Task: estimate the MACE-MPA-0 (machine-learned potential) result for Cr5V3 in P4/mmm.
Answer: E_form -0.1 eV/atom

Q: What does rSCAN give for layered double perovskite Bi2CdCs4Cl12 (remark: doubtful: it includes the strain energy of another functional's geometry)?
A: The E_form is -1.7 eV/atom.

Q: What does MACE-MPA-0 (machine-learned potential) give for CuCoRhTi in F-43m?
A: The E_form is -0.3 eV/atom.

Q: What does PET-MAD-S 1.6 (machine-learned potential) give for SnHgNa2S2Te2 in Fmm2?
A: The E_form is -0.7 eV/atom.

Q: What does PBEsol give for NdBi2O4Cl in P4/mmm?
A: The E_form is -2.1 eV/atom.

Q: What does PBEsol give for CrCs4S4 in I-42m?
A: The E_form is -1.0 eV/atom.

Task: estimate the N12 result for ZrBr2Cl in Amm2 (remark: doubtful: it includes the strain energy of another functional's geometry).
Answer: E_form -1.5 eV/atom

Q: What does MACE-MPA-0+D3(BJ) (machine-learned potential) give for AlY2La3O9 in P3m1?
A: The E_form is -3.4 eV/atom.